Simulation summary

When a 2D slab of SnZrSSe3 (uniaxially strained in-plane by -1%, normal to a shortest lattice vector) is calculated with LDA (remark: doubtful), the WF is 5.98 eV.
We ran PBEsol on a sheet of TaS2 (+1.2% uniaxial strain in its plane, at right angles to a shortest lattice vector) and found that its WF is 5.96 eV.
We ran PBEsol on a sheet of MoTe2 (+0.8% biaxial strain in its plane) and found that its WF is 4.55 eV.
When a 2D slab of MoTaS2Se2 (+2% uniaxial strain along the shortest lattice vector) is calculated with PBEsol (remark: doubtful), the WF is 5.87 eV.
When a 2D slab of ReMo2WS8 (+2% uniaxial strain along the shortest lattice vector, other dimensions fixed) is calculated with r2SCAN+rVV10, the WF is 4.35 eV.
We ran LDA on a 2D slab of ordered TiSe0.75Te1.25 and found that its WF is 5.23 eV.
We ran r2SCAN on a sheet of Ge2S3Te (+0.8% biaxial strain in its plane) and found that its WF is 5.42 eV.
We ran PBEsol on a sheet of HfSnSSe3 (remark: doubtful) and found that its WF is 5.90 eV.
When a 2D slab of MoSnS4 is calculated with PBEsol, the WF is 5.85 eV.
When a sheet of ZrSiTe is calculated with r2SCAN (remark: doubtful), the WF is 4.86 eV.
When a 2D slab of TiWSeS3 is calculated with r2SCAN+rVV10 (remark: doubtful), the WF is 5.96 eV.
When a 2D slab of TiTe2 is calculated with HSE06 (remark: doubtful: this k-mesh is coarse for a metal), the WF is 4.74 eV.
We ran r2SCAN on a 2D slab of ordered NbS1.5Te0.5 (-0.8% uniaxial strain along the shortest lattice vector) (remark: doubtful) and found that its WF is 5.93 eV.
When a 2D slab of TiSSe is calculated with PBEsol (remark: doubtful), the WF is 5.44 eV.
When a 2D slab of Sn2TiSe6 (+2% in-plane biaxial strain) is calculated with PBEsol, the WF is 5.82 eV.
We ran r2SCAN on a 2D slab of ordered TiS0.5Se1.5 and found that its WF is 5.48 eV.